{"formula": "protonolysis reaction RhCl(PF3)2 + (CH3)2NNH2 → Rh(CH3N(CH3)NH)(PF3)2 + HCl in the gas phase", "xc": "ωB97X-D3(BJ)", "ΔS_rxn at 298 K and 1 bar [J/(mol K)]": -39.9, "ZPE contribution to the enthalpy of reaction [kJ/mol]": -11.4}
{"formula": "gas-phase reaction Nb(N(CH3)2)5 + CH3 → Nb(CH3NCH2)(N(CH3)2)4 + CH4", "xc": "ωB97X-D3(BJ)", "ΔS_rxn at 298 K and 1 bar [J/(mol K)]": 23.5, "ZPE contribution to the enthalpy of reaction [kJ/mol]": 3.6}
{"formula": "gas-phase ligand exchange Ir(Me-amd)(CO)2 + BH3 → IrH(CO)2 + BH2N(C(CH3)(NCH3))(CH3)", "case": "Me-amd: N,N'-dimethylacetamidinate", "xc": "ωB97X-D3(BJ)", "ΔS_rxn at 298 K and 1 bar [J/(mol K)]": 32.4}
{"formula": "protonolysis reaction HfF4 + HN(CH3)2 → Hf(N(CH3)2)F3 + HF in the gas phase", "xc": "ωB97X-D3(BJ)", "ΔS_rxn at 298 K and 1 bar [J/(mol K)]": -2.6, "ZPE contribution to the enthalpy of reaction [kJ/mol]": -9.8}